First-principles data

Task: estimate the an independent-particle absorption spectrum (r2SCAN, shifted to HSE06's gap) result for KScW2O8 [C2/m].
Answer: theoretical absorption onset offset E_onset − E_g 0.16 eV, birefringence Δn at 589 nm 0.032 and real part of the complex refractive index at 589 nm 2.18

Q: What does an independent-particle absorption spectrum (r2SCAN, shifted to HSE06's gap) give for GeSi7 [P-43m] (gap: HSE06, wavelength: 589, thickness: 500)?
A: The theoretical absorption onset offset E_onset − E_g is 1.92 eV, the real part of the complex refractive index at 589 nm is 3.79 and the birefringence Δn at 589 nm is 0.000.

Q: What does an independent-particle absorption spectrum (r2SCAN, shifted to HSE06's gap) give for CdP₂Sr₂ [Cmc2₁]?
A: The theoretical absorption onset offset E_onset − E_g is 0.22 eV.

Task: estimate the an independent-particle absorption spectrum (r2SCAN, shifted to HSE06's gap) result for Rb₂S₇Sb₄ [P1̄].
Answer: theoretical absorption onset offset E_onset − E_g 0.08 eV, birefringence Δn at 589 nm 0.499 and real part of the complex refractive index at 589 nm 2.86

Task: estimate the an independent-particle absorption spectrum (r2SCAN, shifted to HSE06's gap) result for Cu₂GeS₂Se₂Zn [Pmn2₁].
Answer: theoretical absorption onset offset E_onset − E_g 0.15 eV, birefringence Δn at 589 nm 0.188 and real part of the complex refractive index at 589 nm 3.09

Task: estimate the an independent-particle absorption spectrum (r2SCAN+rVV10, shifted to HSE06's gap) result for ordered SnTe₀.₅S₀.₅ [P2₁/m] (gap: HSE06, wavelength: 589, thickness: 500).
Answer: theoretical absorption onset offset E_onset − E_g 0.20 eV, real part of the complex refractive index at 589 nm 5.31 and birefringence Δn at 589 nm 0.956

Q: What does an independent-particle absorption spectrum (r2SCAN, shifted to HSE06's gap) give for orthorhombic CaMnO₃?
A: The theoretical absorption onset offset E_onset − E_g is 0.05 eV, the birefringence Δn at 589 nm is 0.022 and the real part of the complex refractive index at 589 nm is 2.87.

Q: What does r2SCAN give for CsO₃Pa [Pm3̄m] (gap: own, wavelength: 589, thickness: 500)?
A: The theoretical absorption onset offset E_onset − E_g is 0.58 eV, the theoretical Kane energy parameter of the lowest vertical band-to-band transition is 0.00 eV, the real part of the complex refractive index at 589 nm is 2.25 and the birefringence Δn at 589 nm is 0.000.

Q: What does an independent-particle absorption spectrum (r2SCAN, shifted to HSE06's gap) give for BaF₄OTi [Pbcm]?
A: The theoretical absorption onset offset E_onset − E_g is 0.00 eV, the birefringence Δn at 589 nm is 0.127 and the real part of the complex refractive index at 589 nm is 1.76.

Task: estimate the an independent-particle absorption spectrum (r2SCAN, shifted to HSE06's gap) result for stibioclaudetite (AsO₃Sb).
Answer: theoretical absorption onset offset E_onset − E_g 0.12 eV, birefringence Δn at 589 nm 0.088 and real part of the complex refractive index at 589 nm 2.14

Q: What does an independent-particle absorption spectrum (r2SCAN, shifted to HSE06's gap) give for Al₂SiTe [I4̄2d]?
A: The theoretical absorption onset offset E_onset − E_g is 0.98 eV, the birefringence Δn at 589 nm is 0.005 and the real part of the complex refractive index at 589 nm is 3.48.

Task: estimate the an independent-particle absorption spectrum (r2SCAN, shifted to HSE06's gap) result for AsBiCa₂O₆ [Cmc2₁].
Answer: theoretical absorption onset offset E_onset − E_g 0.43 eV, birefringence Δn at 589 nm 0.094 and real part of the complex refractive index at 589 nm 1.92